Relaxed structures from a DFT study of these cases:
- the reaction Hf* + en(g) → Hf(en)* (en = ethylenediamine) at a top Hf atom (originally bonded to 6 F; already out on the surface, 6.3 Å from its lattice site) on fluorinated monoclinic HfO2(-111), with 18.3 F per nm²
- the reaction Hf(en)* + 4 F* → Hf vacancy + HfF4(en)(g) (en = ethylenediamine) at a top Hf atom (originally bonded to 6 F; already out on the surface, 6.3 Å from its lattice site) on fluorinated monoclinic HfO2(-111), with 18.3 F per nm²
- the reaction Hf* + 4 F* → Hf vacancy + HfF4(g) at a top Hf atom (originally bonded to 6 F; already out on the surface, 6.3 Å from its lattice site) on fluorinated monoclinic HfO2(-111), with 18.3 F per nm²
- the reaction Hf* + 4 F* + en(g) → Hf vacancy + HfF4(en)(g) (en = ethylenediamine) at a top Hf atom (originally bonded to 6 F; already out on the surface, 6.3 Å from its lattice site) on fluorinated monoclinic HfO2(-111), with 18.3 F per nm²
- a top Hf atom (originally bonded to 6 F; already out on the surface, 6.3 Å from its lattice site) carrying 1 en (en = ethylenediamine) on fluorinated monoclinic HfO2(-111), with 18.3 F per nm²

They can include metastable forms and reference structures, such as a clean host or a free molecule. Learned potentials proposed many of the starting structures, and made any amorphous part.

A slab (C2F48H8Hf36N2O48), relaxed in r2SCAN+rVV10 with the first 48 atoms held:
144
Lattice="11.8704 0 0 -4.9449 11.0328 0 0 0 30" pbc="T T F"
F 9.338 1.95 6.002
F 3.736 5.632 6
F -1.868 9.308 6
F 6.496 1.331 6.55
F 0.893 5.012 6.549
F 7.156 8.689 6.55
F 2.478 2.904 6.79
F 8.741 6.584 6.793
F 3.136 10.257 6.793
F -0.059 2.375 6.91
F 6.208 6.051 6.912
F 0.603 9.726 6.913
F 7.902 3.656 7.112
F 2.297 7.333 7.113
F -3.308 11.009 7.113
F 10.588 0.273 7.436
F 4.982 3.952 7.436
F -0.624 7.63 7.437
O 4.238 0.622 7.831
Hf 9.644 2.478 7.787
O -1.368 4.301 7.831
Hf 4.039 6.155 7.787
O 4.898 7.978 7.832
Hf -1.566 9.832 7.787
Hf 6.326 0.195 8.047
Hf 0.721 3.875 8.045
Hf 6.986 7.552 8.046
Hf 3.796 2.488 8.232
Hf -1.809 6.166 8.234
Hf 4.457 9.844 8.233
F 8.348 0.873 8.5
F 2.743 4.551 8.499
F -2.862 8.229 8.502
Hf 0.484 0.349 8.714
Hf 6.749 4.027 8.713
Hf 1.143 7.705 8.713
F 1.806 2.053 8.871
O 5.873 2.157 8.941
F 8.072 5.729 8.873
O 0.267 5.835 8.941
F 2.467 9.407 8.875
O 6.533 9.512 8.942
O -0.677 2.062 9.205
O 5.588 5.74 9.205
O -0.017 9.419 9.206
O 8.494 3.226 9.455
O 2.889 6.904 9.455
O -2.716 10.583 9.456
O 3.799 2.905 10.194
O -1.789 6.567 10.176
O 4.48 10.288 10.153
O 6.59 0.221 10.494
O 1.015 3.871 10.544
O 7.267 7.556 10.473
O 0.215 0.262 10.822
O 6.478 3.938 10.821
O 0.873 7.59 10.814
Hf 5.474 2.004 11.148
Hf -0.094 5.647 11.119
Hf 6.153 9.325 11.081
O 4.854 7.772 11.207
O 4.208 0.413 11.299
O -1.391 4.102 11.303
Hf 5.975 5.998 11.293
Hf 0.365 9.667 11.26
Hf -0.277 2.326 11.358
O 9.648 1.692 11.549
Hf 8.542 3.48 11.515
Hf 2.936 7.139 11.486
O -1.596 9.041 11.485
Hf -2.688 10.829 11.497
O 4.029 5.358 11.551
Hf 8.354 0.135 11.68
Hf -2.839 7.477 11.701
Hf 2.791 3.76 11.806
O 2.417 9.205 11.935
O 8.04 5.531 11.978
O 1.765 1.825 12.067
O 7.269 1.937 12.345
O -3.986 9.254 12.325
O 1.642 5.57 12.401
O 5.044 10.153 12.604
O 4.422 2.822 12.711
O -1.12 6.584 12.655
O 6.06 6.41 13.319
O 0.36 9.784 13.315
O -0.214 2.65 13.427
O 3.254 7.402 13.578
O -2.361 10.945 13.592
O 8.857 3.736 13.668
O -3.217 7.334 13.844
O 2.987 10.971 13.789
F 0.042 0.087 13.916
F 6.402 3.823 13.937
O 2.381 3.578 13.99
Hf 2.137 9.107 14.016
Hf 7.738 5.488 14.053
Hf 1.468 1.714 14.161
F 5.635 1.158 14.31
F 0.834 7.36 14.296
F 6.151 8.719 14.423
F -0.199 5.028 14.537
O 9.673 1.559 14.633
Hf 7.623 1.982 14.614
Hf 2.087 5.58 14.588
Hf -3.636 9.369 14.567
Hf 4.986 10.666 14.557
O 4.113 5.233 14.681
Hf -1.237 7.019 14.652
Hf 4.512 3.307 14.847
O -1.642 8.933 14.961
Hf -0.672 10.674 14.958
Hf 4.881 7.063 15.055
F 3.38 1.591 15.171
Hf -1.377 3.305 15.24
F 3.841 9.136 15.338
F -2.476 5.549 15.423
F 6.586 5.821 15.682
F 1.106 9.684 15.661
F 1.579 0.033 15.753
F 0.486 2.471 15.8
F 2.876 6.987 15.917
F 6.14 2.728 15.976
F 8.499 3.354 16.01
F 7.808 0.749 16.15
F 7.974 8.39 16.189
F 5.969 10.501 16.224
F 1.54 4.906 16.285
F -0.466 6.972 16.432
F 3.788 3.525 16.603
F 5.235 7.535 16.849
F -0.72 10.913 16.834
H 10.955 1.162 17.121
H 9.363 1.439 17.147
H -0.283 5.223 17.053
N 10.266 1.906 17.203
N -0.939 4.462 17.226
H -1.808 4.918 17.5
H 0.529 3.276 18.118
C -0.462 3.657 18.367
C 10.404 2.548 18.524
H 9.432 2.959 18.805
H 10.702 1.829 19.289
H -0.379 4.265 19.27

A slab (C2F48H8Hf36N2O48), relaxed in r2SCAN+rVV10 with the first 48 atoms held:
144
Lattice="11.8704 0 0 -4.9449 11.0328 0 0 0 30" pbc="T T F"
F 9.338 1.95 6.002
F 3.736 5.632 6
F -1.868 9.308 6
F 6.496 1.331 6.55
F 0.893 5.012 6.549
F 7.156 8.689 6.55
F 2.478 2.904 6.79
F 8.741 6.584 6.793
F 3.136 10.257 6.793
F -0.059 2.375 6.91
F 6.208 6.051 6.912
F 0.603 9.726 6.913
F 7.902 3.656 7.112
F 2.297 7.333 7.113
F -3.308 11.009 7.113
F 10.588 0.273 7.436
F 4.982 3.952 7.436
F -0.624 7.63 7.437
O 4.238 0.622 7.831
Hf 9.644 2.478 7.787
O -1.368 4.301 7.831
Hf 4.039 6.155 7.787
O 4.898 7.978 7.832
Hf -1.566 9.832 7.787
Hf 6.326 0.195 8.047
Hf 0.721 3.875 8.045
Hf 6.986 7.552 8.046
Hf 3.796 2.488 8.232
Hf -1.809 6.166 8.234
Hf 4.457 9.844 8.233
F 8.348 0.873 8.5
F 2.743 4.551 8.499
F -2.862 8.229 8.502
Hf 0.484 0.349 8.714
Hf 6.749 4.027 8.713
Hf 1.143 7.705 8.713
F 1.806 2.053 8.871
O 5.873 2.157 8.941
F 8.072 5.729 8.873
O 0.267 5.835 8.941
F 2.467 9.407 8.875
O 6.533 9.512 8.942
O -0.677 2.062 9.205
O 5.588 5.74 9.205
O -0.017 9.419 9.206
O 8.494 3.226 9.455
O 2.889 6.904 9.455
O -2.716 10.583 9.456
O 3.811 2.925 10.17
O -1.791 6.593 10.184
O 4.479 10.256 10.165
O 6.602 0.208 10.471
O 0.996 3.891 10.514
O 7.282 7.556 10.511
O 0.216 0.248 10.82
O 6.478 3.932 10.821
O 0.868 7.606 10.821
Hf 5.484 1.981 11.1
Hf -0.114 5.664 11.137
Hf 6.177 9.322 11.097
O 4.19 0.426 11.216
Hf -0.302 2.323 11.306
O -1.403 4.089 11.269
Hf 5.984 6.001 11.305
O 4.867 7.781 11.271
Hf 0.367 9.682 11.291
O 9.62 1.68 11.507
Hf 8.532 3.469 11.498
O 4.037 5.371 11.539
Hf 2.928 7.15 11.508
Hf -2.676 10.831 11.5
O -1.571 9.044 11.557
Hf 8.364 0.112 11.682
Hf 2.769 3.807 11.728
Hf -2.813 7.452 11.762
O 1.745 1.861 11.982
O 8.041 5.511 11.996
O 2.422 9.206 11.965
O 7.227 1.892 12.334
O 1.658 5.589 12.362
O -3.959 9.257 12.373
O 5.131 10.23 12.62
O 4.446 2.835 12.664
O -1.201 6.468 12.69
O 6.056 6.309 13.344
O 0.445 10.113 13.317
O -0.294 2.549 13.387
O 2.592 0.071 13.594
O 8.817 3.607 13.602
O 3.24 7.401 13.637
F 0.77 7.518 13.82
O 3.04 10.973 13.822
O 2.363 3.619 13.85
O -3.217 7.267 13.933
Hf 1.456 1.791 14.049
Hf 2.106 9.148 14.046
Hf 7.755 5.425 14.07
F 6.399 3.716 14.156
F 0.167 0.024 14.262
F 6.118 8.691 14.415
F 5.535 1.359 14.525
Hf 7.653 1.947 14.522
F -0.019 4.856 14.456
Hf -3.535 9.261 14.592
Hf 5.033 10.61 14.602
Hf 4.375 3.3 14.676
O 4.09 5.218 14.739
Hf 2.033 5.648 14.651
O -1.501 8.904 14.692
O 9.656 1.502 14.752
Hf -1.09 6.981 14.758
Hf 4.907 7.03 15.096
Hf -0.739 10.739 15.054
Hf -1.391 3.282 15.23
F -2.282 5.281 15.171
F 3.173 1.773 15.381
F 3.797 9.158 15.376
F 6.658 5.874 15.703
F 0.973 9.496 15.671
F 0.44 2.346 15.763
F 8.351 3.387 15.934
F 0.591 6.601 15.92
F -2.77 10.649 15.932
F 2.956 6.946 15.996
F 7.472 0.964 16.184
F 2.05 4.453 16.212
F 7.815 8.451 16.209
F 5.272 3.19 16.37
F 5.835 10.52 16.377
F -1.741 7.115 16.593
F 4.549 0.145 16.86
F 5.253 7.551 16.877
H 10.492 1.077 17.063
N -0.715 4.507 17.145
H 0.307 4.459 17.14
H -0.944 5.501 17.087
N 10.182 2.036 17.232
H 9.174 1.976 17.368
H 0.014 2.276 18.412
C -1.22 4.029 18.449
C -1.045 2.537 18.457
H 9.593 4.296 18.515
H -0.694 4.511 19.275
H 10.399 2.078 19.352

A slab (C2F48H8Hf36N2O48), relaxed in r2SCAN+rVV10 with the first 48 atoms held:
144
Lattice="11.8704 0 0 -4.9449 11.0328 0 0 0 30" pbc="T T F"
F 9.338 1.95 6.002
F 3.736 5.632 6
F -1.868 9.308 6
F 6.496 1.331 6.55
F 0.893 5.012 6.549
F 7.156 8.689 6.55
F 2.478 2.904 6.79
F 8.741 6.584 6.793
F 3.136 10.257 6.793
F -0.059 2.375 6.91
F 6.208 6.051 6.912
F 0.603 9.726 6.913
F 7.902 3.656 7.112
F 2.297 7.333 7.113
F -3.308 11.009 7.113
F 10.588 0.273 7.436
F 4.982 3.952 7.436
F -0.624 7.63 7.437
O 4.238 0.622 7.831
Hf 9.644 2.478 7.787
O -1.368 4.301 7.831
Hf 4.039 6.155 7.787
O 4.898 7.978 7.832
Hf -1.566 9.832 7.787
Hf 6.326 0.195 8.047
Hf 0.721 3.875 8.045
Hf 6.986 7.552 8.046
Hf 3.796 2.488 8.232
Hf -1.809 6.166 8.234
Hf 4.457 9.844 8.233
F 8.348 0.873 8.5
F 2.743 4.551 8.499
F -2.862 8.229 8.502
Hf 0.484 0.349 8.714
Hf 6.749 4.027 8.713
Hf 1.143 7.705 8.713
F 1.806 2.053 8.871
O 5.873 2.157 8.941
F 8.072 5.729 8.873
O 0.267 5.835 8.941
F 2.467 9.407 8.875
O 6.533 9.512 8.942
O -0.677 2.062 9.205
O 5.588 5.74 9.205
O -0.017 9.419 9.206
O 8.494 3.226 9.455
O 2.889 6.904 9.455
O -2.716 10.583 9.456
O 3.81 2.916 10.178
O -1.78 6.595 10.168
O 4.483 10.29 10.176
O 6.606 0.203 10.51
O 0.996 3.878 10.511
O 7.288 7.576 10.501
O 0.227 0.258 10.776
O 6.473 3.927 10.814
O 0.87 7.612 10.821
Hf 5.488 1.988 11.121
Hf -0.114 5.64 11.113
Hf 6.17 9.331 11.102
O -1.42 4.079 11.197
O 4.869 7.76 11.162
O 4.187 0.44 11.283
Hf 5.976 6 11.267
Hf 0.375 9.688 11.321
Hf -0.314 2.308 11.371
Hf 8.536 3.477 11.492
Hf 2.933 7.16 11.474
O -1.573 9.074 11.542
Hf -2.698 10.866 11.513
O 9.631 1.663 11.609
O 4.038 5.367 11.551
Hf 8.359 0.071 11.733
Hf 2.76 3.798 11.731
Hf -2.818 7.488 11.696
O 1.746 1.899 12.029
O 8.023 5.52 11.956
O 2.435 9.18 12.008
O 1.641 5.59 12.347
O 7.242 1.915 12.359
O -3.954 9.307 12.381
O 4.456 2.879 12.672
O -1.182 6.472 12.659
O 5.03 9.991 12.654
F -0.178 0.618 13.195
O 6.06 6.378 13.316
O 0.586 10.175 13.331
O -0.232 3.002 13.435
O 8.857 3.729 13.61
O 3.29 7.319 13.555
O 2.484 0.074 13.678
O -3.225 7.319 13.776
O 2.386 3.669 13.905
O 3.141 11.006 13.907
Hf 7.767 5.479 14.035
F 0.775 7.49 13.955
Hf 1.338 1.842 14.098
Hf 2.195 9.111 14.119
F 6.402 3.797 14.189
O -1.356 8.996 14.392
F 5.551 1.458 14.496
Hf 7.713 1.989 14.522
Hf 2.061 5.727 14.53
Hf -3.359 9.347 14.589
Hf 5.266 10.764 14.554
O 9.739 1.635 14.74
Hf 4.365 3.348 14.687
F -0.036 5.207 14.681
Hf -1.234 7.085 14.651
F 6.447 8.776 14.725
O 4.071 5.304 14.882
Hf 4.953 7.093 14.974
F 4.075 9.069 15.098
Hf -0.603 10.804 15.066
F 0.423 0.009 15.278
F 3.144 1.781 15.348
Hf -1.393 3.455 15.252
F -2.383 5.477 15.356
F 6.732 6.07 15.671
F 2.431 7.367 15.745
F 1.042 9.612 15.697
F 0.441 2.547 15.814
F 8.338 3.491 15.912
F -2.961 7.961 16.034
F -2.366 10.39 16.113
F 7.442 1.126 16.211
F 1.915 4.822 16.258
F 5.184 3.243 16.41
F -0.315 7.175 16.362
F 5.233 10.598 16.499
F 4.767 0.375 16.81
F 4.949 7.335 16.85
H 10.359 1.202 17.105
H -0.757 5.619 17.122
H 0.325 4.449 17.191
N -0.687 4.604 17.194
N 10.126 2.186 17.256
H 9.114 2.179 17.369
H -0.066 2.372 18.485
C -1.119 2.663 18.498
C -1.243 4.162 18.485
H 9.577 4.463 18.529
H -0.719 4.626 19.323
H 10.287 2.218 19.381

A slab (C2F48H8Hf36N2O48), relaxed in r2SCAN+rVV10 with the first 48 atoms held:
144
Lattice="11.8704 0 0 -4.9449 11.0328 0 0 0 30" pbc="T T F"
F 9.338 1.95 6.002
F 3.736 5.632 6
F -1.868 9.308 6
F 6.496 1.331 6.55
F 0.893 5.012 6.549
F 7.156 8.689 6.55
F 2.478 2.904 6.79
F 8.741 6.584 6.793
F 3.136 10.257 6.793
F -0.059 2.375 6.91
F 6.208 6.051 6.912
F 0.603 9.726 6.913
F 7.902 3.656 7.112
F 2.297 7.333 7.113
F -3.308 11.009 7.113
F 10.588 0.273 7.436
F 4.982 3.952 7.436
F -0.624 7.63 7.437
O 4.238 0.622 7.831
Hf 9.644 2.478 7.787
O -1.368 4.301 7.831
Hf 4.039 6.155 7.787
O 4.898 7.978 7.832
Hf -1.566 9.832 7.787
Hf 6.326 0.195 8.047
Hf 0.721 3.875 8.045
Hf 6.986 7.552 8.046
Hf 3.796 2.488 8.232
Hf -1.809 6.166 8.234
Hf 4.457 9.844 8.233
F 8.348 0.873 8.5
F 2.743 4.551 8.499
F -2.862 8.229 8.502
Hf 0.484 0.349 8.714
Hf 6.749 4.027 8.713
Hf 1.143 7.705 8.713
F 1.806 2.053 8.871
O 5.873 2.157 8.941
F 8.072 5.729 8.873
O 0.267 5.835 8.941
F 2.467 9.407 8.875
O 6.533 9.512 8.942
O -0.677 2.062 9.205
O 5.588 5.74 9.205
O -0.017 9.419 9.206
O 8.494 3.226 9.455
O 2.889 6.904 9.455
O -2.716 10.583 9.456
O 3.814 2.919 10.177
O -1.783 6.608 10.165
O 4.48 10.293 10.171
O 6.603 0.204 10.513
O 1.002 3.872 10.504
O 7.286 7.57 10.494
O 0.228 0.257 10.778
O 6.481 3.934 10.817
O 0.871 7.613 10.817
Hf 5.488 1.986 11.118
Hf -0.104 5.634 11.087
Hf 6.169 9.334 11.104
O -1.415 4.079 11.185
O 4.87 7.761 11.165
O 4.186 0.437 11.282
Hf 5.979 6.001 11.27
Hf 0.372 9.688 11.328
Hf -0.313 2.304 11.373
Hf 8.542 3.486 11.49
Hf 2.936 7.166 11.473
Hf -2.7 10.857 11.527
O 9.631 1.67 11.608
O 4.043 5.37 11.56
O -1.57 9.065 11.579
Hf 8.361 0.076 11.73
Hf 2.762 3.796 11.728
Hf -2.832 7.486 11.704
O 1.75 1.895 12.031
O 8.033 5.533 11.974
O 2.422 9.186 12.015
O 1.646 5.589 12.333
O 7.245 1.924 12.355
O -3.961 9.287 12.368
O -1.18 6.455 12.623
O 5.012 10.006 12.642
O 4.458 2.876 12.667
F -0.169 0.602 13.196
O 6.087 6.391 13.318
O -0.229 2.987 13.426
O 0.538 10.14 13.35
O 8.872 3.745 13.607
O 3.299 7.325 13.557
O 2.494 0.072 13.687
O -3.181 7.324 13.847
O 2.391 3.669 13.9
F 0.778 7.494 13.893
O 3.12 11.013 13.906
Hf 1.344 1.834 14.099
Hf 7.778 5.481 14.061
Hf 2.181 9.119 14.128
F 6.407 3.803 14.155
F 5.556 1.453 14.494
Hf 7.707 2.002 14.511
Hf 2.086 5.727 14.509
F -0.007 5.183 14.638
Hf -1.173 7.046 14.578
F 6.387 8.806 14.628
O -1.389 8.964 14.58
Hf 5.246 10.768 14.556
O 9.73 1.646 14.715
Hf 4.374 3.351 14.676
Hf -3.393 9.356 14.659
O 4.082 5.311 14.868
Hf 4.968 7.109 14.958
F 4.05 9.072 15.11
Hf -0.616 10.809 15.105
Hf -1.395 3.45 15.245
F 0.393 0.029 15.295
F 3.151 1.804 15.354
F -2.351 5.502 15.373
F 6.716 6.047 15.68
F 2.356 7.389 15.721
F 1.052 9.637 15.717
F 0.435 2.554 15.811
F 8.326 3.523 15.892
F -2.383 10.485 16.141
F 7.461 1.143 16.212
F -3.46 8.206 16.215
F 1.92 4.856 16.254
F -0.376 7.098 16.345
F 5.223 3.257 16.386
F 5.191 10.625 16.49
F 4.785 0.412 16.829
F 4.914 7.323 16.834
H 0.273 4.943 16.981
H 9.153 1.72 17.116
N 10.053 2.186 17.225
N -0.657 4.579 17.199
H 10.723 1.421 17.269
H -1.221 5.406 17.377
H 0.335 3.171 18.382
C -0.563 3.789 18.443
C 10.076 2.928 18.495
H 9.175 3.543 18.544
H -0.47 4.437 19.316
H 10.077 2.254 19.355

A slab (C2F48H8Hf36N2O48), relaxed in r2SCAN+rVV10 with the first 48 atoms held:
144
Lattice="11.8704 0 0 -4.9449 11.0328 0 0 0 30" pbc="T T F"
F 9.338 1.95 6.002
F 3.736 5.632 6
F -1.868 9.308 6
F 6.496 1.331 6.55
F 0.893 5.012 6.549
F 7.156 8.689 6.55
F 2.478 2.904 6.79
F 8.741 6.584 6.793
F 3.136 10.257 6.793
F -0.059 2.375 6.91
F 6.208 6.051 6.912
F 0.603 9.726 6.913
F 7.902 3.656 7.112
F 2.297 7.333 7.113
F -3.308 11.009 7.113
F 10.588 0.273 7.436
F 4.982 3.952 7.436
F -0.624 7.63 7.437
O 4.238 0.622 7.831
Hf 9.644 2.478 7.787
O -1.368 4.301 7.831
Hf 4.039 6.155 7.787
O 4.898 7.978 7.832
Hf -1.566 9.832 7.787
Hf 6.326 0.195 8.047
Hf 0.721 3.875 8.045
Hf 6.986 7.552 8.046
Hf 3.796 2.488 8.232
Hf -1.809 6.166 8.234
Hf 4.457 9.844 8.233
F 8.348 0.873 8.5
F 2.743 4.551 8.499
F -2.862 8.229 8.502
Hf 0.484 0.349 8.714
Hf 6.749 4.027 8.713
Hf 1.143 7.705 8.713
F 1.806 2.053 8.871
O 5.873 2.157 8.941
F 8.072 5.729 8.873
O 0.267 5.835 8.941
F 2.467 9.407 8.875
O 6.533 9.512 8.942
O -0.677 2.062 9.205
O 5.588 5.74 9.205
O -0.017 9.419 9.206
O 8.494 3.226 9.455
O 2.889 6.904 9.455
O -2.716 10.583 9.456
O 3.791 2.906 10.188
O -1.785 6.589 10.174
O 4.485 10.31 10.155
O 6.593 0.196 10.476
O 1.014 3.872 10.539
O 7.268 7.556 10.473
O 0.214 0.263 10.799
O 6.479 3.946 10.815
O 0.883 7.617 10.825
Hf 5.467 1.996 11.113
Hf -0.106 5.664 11.136
Hf 6.165 9.316 11.07
O 4.86 7.78 11.195
O 4.202 0.414 11.278
Hf -0.274 2.308 11.253
O -1.385 4.085 11.267
Hf 5.975 6 11.296
Hf 0.383 9.673 11.305
Hf 8.541 3.512 11.511
Hf 2.935 7.156 11.5
Hf -2.675 10.831 11.498
O 9.666 1.692 11.634
O 4.025 5.363 11.551
O -1.559 9.049 11.574
Hf 8.349 0.115 11.693
Hf -2.838 7.464 11.735
Hf 2.784 3.782 11.81
O 8.025 5.549 11.991
O 2.443 9.225 12.007
O 1.76 1.821 12.053
O 7.23 1.909 12.277
O -3.964 9.266 12.29
O 1.647 5.605 12.369
O 5.055 10.136 12.601
O 4.475 2.835 12.703
O -1.179 6.523 12.658
F -0.159 2.698 13.316
O 5.986 6.347 13.328
O 0.509 10.028 13.361
O 8.704 3.684 13.596
O 3.305 7.409 13.575
O -2.294 10.979 13.659
O 8.065 0.048 13.9
O 2.378 3.644 13.934
O -3.245 7.364 13.864
O 0.151 0.131 14.008
Hf 7.653 5.417 14.097
F 0.752 7.518 14.088
Hf 2.205 9.118 14.128
Hf 1.478 1.664 14.156
Hf 7.692 2.142 14.416
O 6.435 3.792 14.536
F -0.032 5.171 14.526
F 6.193 8.773 14.498
Hf -3.559 9.374 14.514
Hf 5.198 10.754 14.494
Hf 1.968 5.666 14.616
F 5.686 1.354 14.693
Hf -1.276 6.908 14.703
F 9.783 1.675 14.769
Hf 4.483 3.396 14.782
O -1.552 8.92 14.95
O 4.009 5.315 14.96
Hf -0.617 10.701 15.007
Hf 4.873 7.105 15.069
F 3.308 1.67 15.226
F 3.998 9.234 15.328
F 9.272 5.518 15.45
F 6.667 6.21 15.714
F 1.204 9.798 15.737
F 2.491 7.33 15.781
F 0.579 2.239 15.894
F 1.631 0.013 15.995
F 7.941 8.624 16.243
F 7.824 2.025 16.337
F 1.774 4.779 16.328
F -0.399 6.861 16.419
F 5.946 10.874 16.43
F 4.674 3.182 16.67
H -0.735 4.087 16.828
F 4.888 7.43 16.933
F -0.69 10.936 16.877
H 9.757 2.188 17.064
Hf 0.457 0.924 17.636
H 1.699 3.407 17.706
N 10.459 2.352 17.785
C -1.06 3.791 17.824
H -1.912 4.414 18.105
N 1.136 2.974 18.444
F 2.087 0.537 18.526
H 10.001 2.084 18.654
C 0.074 3.949 18.81
H 0.457 4.97 18.795
F 11.358 0.173 19.082
H 1.769 2.809 19.221
H -0.263 3.712 19.822

A slab (C2F48H8Hf36N2O48), relaxed in r2SCAN+rVV10 with the first 48 atoms held:
144
Lattice="11.8704 0 0 -4.9449 11.0328 0 0 0 30" pbc="T T F"
F 9.338 1.95 6.002
F 3.736 5.632 6
F -1.868 9.308 6
F 6.496 1.331 6.55
F 0.893 5.012 6.549
F 7.156 8.689 6.55
F 2.478 2.904 6.79
F 8.741 6.584 6.793
F 3.136 10.257 6.793
F -0.059 2.375 6.91
F 6.208 6.051 6.912
F 0.603 9.726 6.913
F 7.902 3.656 7.112
F 2.297 7.333 7.113
F -3.308 11.009 7.113
F 10.588 0.273 7.436
F 4.982 3.952 7.436
F -0.624 7.63 7.437
O 4.238 0.622 7.831
Hf 9.644 2.478 7.787
O -1.368 4.301 7.831
Hf 4.039 6.155 7.787
O 4.898 7.978 7.832
Hf -1.566 9.832 7.787
Hf 6.326 0.195 8.047
Hf 0.721 3.875 8.045
Hf 6.986 7.552 8.046
Hf 3.796 2.488 8.232
Hf -1.809 6.166 8.234
Hf 4.457 9.844 8.233
F 8.348 0.873 8.5
F 2.743 4.551 8.499
F -2.862 8.229 8.502
Hf 0.484 0.349 8.714
Hf 6.749 4.027 8.713
Hf 1.143 7.705 8.713
F 1.806 2.053 8.871
O 5.873 2.157 8.941
F 8.072 5.729 8.873
O 0.267 5.835 8.941
F 2.467 9.407 8.875
O 6.533 9.512 8.942
O -0.677 2.062 9.205
O 5.588 5.74 9.205
O -0.017 9.419 9.206
O 8.494 3.226 9.455
O 2.889 6.904 9.455
O -2.716 10.583 9.456
O 3.782 2.913 10.193
O -1.781 6.573 10.168
O 4.486 10.312 10.154
O 6.579 0.208 10.466
O 1.014 3.854 10.535
O 7.272 7.557 10.46
O 0.216 0.262 10.799
O 6.474 3.945 10.814
O 0.878 7.614 10.818
Hf 5.453 2.004 11.114
Hf -0.067 5.649 11.116
Hf 6.151 9.317 11.072
O 4.867 7.775 11.167
O 4.193 0.416 11.286
Hf -0.28 2.304 11.253
O -1.374 4.088 11.301
Hf 5.971 5.997 11.293
Hf 0.377 9.673 11.289
Hf 8.538 3.514 11.516
Hf 2.935 7.148 11.518
Hf -2.678 10.827 11.493
O 9.656 1.699 11.61
O 4.039 5.358 11.56
O -1.572 9.046 11.56
Hf 8.342 0.127 11.681
Hf -2.854 7.459 11.694
Hf 2.773 3.796 11.84
O 8.016 5.546 11.99
O 2.42 9.243 11.967
O 1.752 1.807 12.075
O 7.222 1.917 12.267
O 1.671 5.598 12.34
O -3.971 9.258 12.296
O -1.159 6.548 12.617
O 5.074 10.165 12.607
O 4.44 2.83 12.718
F -0.21 2.572 13.342
O 5.986 6.351 13.341
O 0.487 10.017 13.352
O 3.449 7.567 13.525
O 8.694 3.69 13.611
O -2.291 10.931 13.684
O -3.218 7.332 13.808
O 8.047 0.048 13.863
O 2.308 3.603 13.982
F 0.843 7.483 13.983
O 0.189 0.049 14.101
Hf 7.646 5.403 14.114
Hf 2.234 9.133 14.084
Hf 1.465 1.636 14.171
F -0.09 5.011 14.31
Hf 7.668 2.128 14.421
O 6.398 3.774 14.488
Hf -3.551 9.301 14.491
Hf 5.189 10.753 14.519
Hf -1.213 6.854 14.582
F 6.188 8.762 14.556
F 5.641 1.314 14.654
F 9.744 1.66 14.772
Hf 4.452 3.369 14.795
Hf 1.803 5.536 14.897
O 3.922 5.282 14.958
Hf 4.827 7.064 15.033
O -1.5 8.833 14.97
Hf -0.612 10.651 14.984
F 3.275 1.615 15.276
F 9.323 5.573 15.447
F 3.953 9.301 15.372
F 6.61 6.102 15.731
F 1.184 9.714 15.719
F 2.612 7.251 15.776
F 0.555 1.96 15.984
F 0.106 6.589 16.096
F -3.199 10.737 16.117
F 8.029 8.335 16.176
F 7.684 1.917 16.314
F 1.739 4.514 16.467
F 5.907 10.897 16.458
F 4.768 3.126 16.656
F 5.021 7.598 16.878
F -0.645 10.885 16.908
H 6.947 8.902 17.605
Hf 0.595 0.653 17.705
H -2.39 8.808 18.143
F 1.672 2.109 18.308
H -1.764 10.995 18.315
N 6.929 9.524 18.415
H 5.959 9.556 18.715
F 11.096 1.082 18.946
N -2.6 10.752 18.856
C -2.652 9.293 19.084
C 7.794 8.951 19.463
H 7.656 7.872 19.558
H 2.415 0.23 19.733
H -1.939 8.975 19.846
H 7.533 9.415 20.418
